Computed values

* diniobium carbide (001) in Pbcn, No. 60, Nb termination above C: r²SCAN displacement of surface niobium atoms away from the middle of the slab -0.33 Å
* TiV2Se4 in C2/m, (20-1) surface, ending in Se over VSe: r²SCAN displacement of surface selenium atoms away from the middle of the slab -0.01 Å
* W2Sr3O9 (110) in C2/c, No. 15, half a layer of O termination above O, W, SrO, half a layer of O and SrO: r²SCAN displacement of surface oxygen atoms away from the middle of the slab 0.31 Å
* C4H6Mn2O6 (10-2) in P2_1/c, No. 14, H termination above O: r2SCAN+U+rVV10 displacement of surface hydrogen atoms away from the middle of the slab 0.09 Å
* Nb3Cs2O5Cl7 (100) in C2/c, No. 15, Cs termination above 3 Cl: r2SCAN+rVV10 displacement of surface cesium atoms away from the middle of the slab -0.44 Å
* NbPr3O4Cl6 (11-20) in P6_3/m, No. 176, Cl (out of OCl) termination above Cl, Cl, Cl (out of PrCl), Pr (out of PrCl), Pr, O (out of OCl) and OCl: r²SCAN displacement of surface chlorine atoms away from the middle of the slab 0.29 Å
* GdO2 (11-1) in C2/m, No. 12, O termination above O and Gd: r²SCAN displacement of surface oxygen atoms away from the middle of the slab -0.14 Å
* benitoite-type BaSi4O9 (11-22), O termination above 2 O, SiO, O, O and Si: r²SCAN displacement of surface oxygen atoms away from the middle of the slab -0.91 Å
* Cu2BaO3 (001) in Cmmm, No. 65, half a layer of Ba termination above Cu2O3: r²SCAN displacement of surface barium atoms away from the middle of the slab -0.28 Å
* La3BCCl3 (001) in P2_1/m, No. 11, LaCl termination above Cl: r²SCAN displacement of surface lanthanum atoms away from the middle of the slab -0.14 Å, displacement of surface chlorine atoms away from the middle of the slab 0.02 Å
* K3Zr(SO4)F5·H2O (021) in P2_1/c, No. 14, K termination above H: r²SCAN displacement of surface potassium atoms away from the middle of the slab -1.23 Å
* UNaP3O11 (010) in P2_1/c, No. 14, Na (out of NaO) termination above O (out of NaO), 2 O, O, O, P, PO, O, U, PO, 2 O, O, O, 2 O, PO, U, O, PO, P, O, O, 2 O, NaO, NaO and 2 O: r²SCAN displacement of surface sodium atoms away from the middle of the slab -0.40 Å
* vanadium monoselenide (10-12) in P6_3/mmc, No. 194, Se termination above 2 V: r²SCAN displacement of surface selenium atoms away from the middle of the slab 0.03 Å
* Cr3Nb3N (100) in Fd-3m, No. 227, half a layer of Cr2N2 termination above 2 Cr: r²SCAN displacement of surface chromium atoms away from the middle of the slab -0.09 Å, displacement of surface nitrogen atoms away from the middle of the slab -0.27 Å
* Ga2Rh2ScLa (01-12) in P-3m1, No. 164, Rh termination above Ga: r²SCAN displacement of surface rhodium atoms away from the middle of the slab -1.47 Å
* Nb8Ru in I4/mmm, (101) surface, ending in half a plane of Nb2Ru over 3 Nb: r²SCAN displacement of surface ruthenium atoms away from the middle of the slab -0.44 Å, displacement of surface niobium atoms away from the middle of the slab -0.23 Å